amorphous oxide of Ga and Zn in the atomic ratio 1:2, Ga atom (bonded to 4 O; 3.33 Å from the defect) at an O vacancy (charge +2; the missing O was bonded to 1 Ga and 2 Zn; nearest metals Zn at 1.7 Å, Ga at 2.6 Å, Zn at 3.1 Å, Zn at 3.2 Å and Ga at 3.3 Å) by r²SCAN (remark: not checked against measurements; a learned potential made the glass; without the cell's charged background, about 0.2 eV higher per unit of positive charge; with the core hole its sign may differ) → initial-state Ga 1s binding-energy shift (relative to its element's mean in the defect-free film) 0.25 eV, initial-state Ga 1s binding-energy shift (relative to the same atom without the defect) -0.04 eV
amorphous In-Ga-Zn oxide (In:Ga:Zn = 1:4:1), Ga atom (bonded to 4 O; 3.34 Å from the defect) at interstitial H (charge -1; as H on metal; nearest metals Ga at 1.7 Å, Zn at 1.9 Å, Zn at 2.6 Å, Ga at 3.1 Å and Ga at 3.3 Å) by r²SCAN (remark: not checked against measurements; a learned potential made the glass; usually not the lowest form at this charge; without the cell's charged background, about 0.2 eV higher per unit of positive charge; with the core hole its sign may differ) → initial-state Ga 1s binding-energy shift (relative to its element's mean in the defect-free film) 0.29 eV, initial-state Ga 1s binding-energy shift (relative to the same atom without the defect) 0.17 eV